Formula	Symmetry	System	Functional	Remark	Result
TaFePt2	I4/mmm	spins parallel	WC	-	volume per atom 14.6 Å³/atom
triclinic C16H11BrO	P1, No. 1	-	r2SCAN+D3(BJ)	doubtful	average electron effective mass 5.40 mₑ
trigonal ScAlSi2	P-3m1, No. 164	-	MACE-MPA-0 (machine-learned potential)	without LO-TO splitting	highest-frequency Γ mode without LO–TO splitting 384 cm^-1
trigonal Sb4S3Se2Te	P3m1, No. 156	+0.75% uniaxial strain along [1-100]	GW (G0W0@HSE06)	-	computed smallest valence-to-conduction band gap at the same k-point 0.821 eV